Calculated properties

A C atom (in a molecule with no bond to the surface; bonded to H, 2 C and Zr; one of 5 alike) of intact adsorbed ZrCp(NMe2)3 on amorphous SiO2 surface at a coverage of 4.1 Si-CH3 groups per nm² (surface coverage 0.69 nm⁻²) was studied in r2SCAN ΔSCF on r2SCAN+rVV10 geometries (remark: not checked against measurements; one small patch, and a learned potential made the glass), where its core-level C 1s binding-energy shift (relative to C bonded to H, 2 C and Zr in gaseous ZrCp(NMe2)3) equals -0.84 eV, its initial-state part of the C 1s shift (relative to C bonded to H, 2 C and Zr in gaseous ZrCp(NMe2)3) equals -0.22 eV and its final-state (screening) part of the C 1s shift (relative to C bonded to H, 2 C and Zr in gaseous ZrCp(NMe2)3) equals -0.62 eV.

Within r2SCAN-D4//ωB97X-D3(BJ), the gas-phase dissociative ionization e⁻ + SiMe2(NiPr2) → SiMe(NiPr2) + CH3⁺ + 2 e⁻ (remark: not checked against measurements) is found to have a thermochemical threshold at 0 K of 12.27 eV.

The reaction O-AlEt2* + H2O → O-AlEt(OH)* + C2H6 (co-reactant's ligand exchange; following O-H* + AlEt3 → O-AlEt2* + C2H6; the grafted Al is bonded to one O and one OH of the surface) on amorphous InGaZnO4 with 6.9 OH per nm² (1.16 nm² cell) was studied in HSE06-D3(BJ)//r2SCAN+rVV10 (remark: not checked against measurements; one patch of a glass that a learned potential made; the reference surface relaxed to a lower form), where its pre-reaction adsorption energy, negative when bound equals -0.70 eV, its energy change on going from the separated reactants to the separated products equals -0.62 eV, its energy change from the separated reactants to the separated products, at the energetically preferred site found equals -1.70 eV, its reaction energy from separated reactants to adsorbed products, before desorption equals -0.83 eV and its energy needed to release the adsorbed product into the gas phase equals 0.21 eV.

Within harmonic transition-state theory on r2SCAN+rVV10//rev-vdW-DF2, the elementary step CH2NHC* + * → CHNHC* + H* on Ir(111) (remark: the same calculation in rev-vdW-DF2 missed its lab check on barriers) is found to have a log10 of the forward rate constant in s⁻¹ at 200 °C of 6.2, a log10 of the forward rate constant in s⁻¹ at 300 °C of 7.4, a log10 of the forward rate constant in s⁻¹ at 400 °C of 8.4 and a log10 of the reverse rate constant in s⁻¹ at 300 °C, per site at unit coverages of 6.9.

gaseous C2F3Br (name: bromotrifluoroethylene) was studied in ωB97X-D3(BJ), where its least positive Hirshfeld partial charge among the fluorine atoms equals -0.06 e, its most positive F net atomic charge by Hirshfeld partitioning equals -0.04 e, its least positive Hirshfeld partial charge among the carbon atoms equals -0.02 e, its most positive C net atomic charge by Hirshfeld partitioning equals 0.11 e and its Br Hirshfeld charge equals 0.05 e.

Within r2SCAN+rVV10, an antipolar Pbca Hf0.5Zr0.5O2 (100) slab in vacuum (6 cation layers) (top and bottom each with 2 replacement(s) of one O by 2 F per 27 Å² cell, alternating atomic layers of Hf and Zr, (hkl) in the 10.0 × 5.2 × 5.1 Å setting) (remark: not checked against measurements) is found to have a ⟨dM–F⟩ for surface μ_2-F of 2.13 Å, a mean net Bader charge of surface F coordinated to 2 metal atoms of -0.74 e, a ⟨dM–O⟩ for surface μ_4-O of 2.20 Å and a mean net Bader charge of surface O coordinated to 4 metal atoms of -1.33 e.

A Co_Hf center in monoclinic HfO2 (M_tot = 4 μ_B at q = -1, M_tot = 3 μ_B at q = -2) was studied in r2SCAN (remark: the host also self-traps holes; such barriers missed their lab check, and real ones can be far lower), where its non-radiative hole-capture barrier by Marcus theory, starting from charge state -2 equals 0.28 eV.

W solute at the (11-21)[1-100] symmetrical tilt grain boundary in hcp Ru (substitutional at the most open Ru site, one solute per 0.84 nm²) was studied in r2SCAN (remark: this method missed its lab check), where its dopant or impurity segregation energy, bulk Ru substitutional site as zero (negative if trapped) equals -0.17 eV.

W(CO)6 on the fully Si–OH terminated 4H-SiC(0001) surface (molecular adsorbate, areal density 1.02 nm⁻²) was studied in r2SCAN+rVV10 (remark: an idealized termination), where its surface deformation energy equals 0.01 eV, its deformation energy of the adsorbate equals 0.02 eV, its interaction energy between the distorted adsorbate and distorted surface equals -0.44 eV and its nonlocal dispersion component of E_ads equals -0.34 eV.

Within ωB97M-V/SMD//B3LYP-D4, the third transition state in the aqueous cleavage of the Si-O bond of Si(OSiH3)(OH)2-OSiH3 (a cluster model of SiO2) by water (3 further explicit waters, in pure water, associative path; at this point: H transfer) is found to have a Si-O Wiberg bond order (bond to the leaving group) of 0.41, a q_IAO(central Si) of 1.86 e and an intrinsic atomic orbital (IAO) charge of the departing oxygen of -0.91 e.

Within r2SCAN+rVV10//rev-vdW-DF2, HCHO(a) → CH2(a) + O(a) on the Al-terminated (110) face of Al3Ta (remark: the same calculation in rev-vdW-DF2 missed its lab check) is found to have a barrier height from the adsorbed reactant to the transition state of 0.29 eV and a saddle-point energy with respect to the gaseous reactant of -1.45 eV.

The recoil ejection of SiF from the surface of Si(111) with an on-top H monolayer (one per top Si) in which F replaces H at an areal density of 7.8 nm⁻² (1.15 nm² cell, 0 K, one simulation of a 7.607 eV kick along the outward normal to the whole SiF unit, which is anchored by 3 Si-Si bonds and whose Si sits 1.61 Å below the top atom) was studied in r2SCAN molecular dynamics, where its force pulling the SiF fragment back toward the surface at 114.76 fs equals 0.27 eV/Å.

An In atom (bonded to 6 O; 3.20 Å from the defect) at interstitial H (charge +1; as a hydroxyl; nearest metals In at 2.6 Å, In at 2.6 Å, In at 2.9 Å, In at 3.0 Å and In at 3.2 Å) in amorphous In2O3 was studied in r2SCAN (remark: such values missed their lab check, which had only other elements; a learned potential made the glass), where its ¹¹⁵In NQCC (C_Q) equals 109 MHz and its quadrupolar asymmetry parameter ηQ equals 0.29.

Interstitial Zn in cubic Y2O3 (Ia-3) was studied in r2SCAN (remark: the spin is unsure; a lower state may be missing; the guest may have taken a host atom's site), where its unpaired-electron count n_unp at a net charge of -2 equals 0.0.

Within r2SCAN+rVV10, a 6-atom Sb cluster on TiN(111), with a full layer of NH in the places of the next N (unreacted with the surface) (remark: this method missed its lab check; the flat form may be barely stable, or a saddle; an idealized termination; the flat form isn't level) is found to have an energy of the heaped or upright form less the flat-lying form of -1.56 eV.

wurtzite GaN with Gd on 25% of the cation sites (stress-free, one quasi-random Ga36Gd12N48 cell, uniform polarization reversal through the layered hexagonal structure) was studied in r2SCAN+rVV10 (remark: 4f levels left out), where its saddle-point volume per cation site equals 25.46 Å³, its c/a (TS) equals 1.391 and its calculated bandgap (at the transition state) equals 1.38 eV.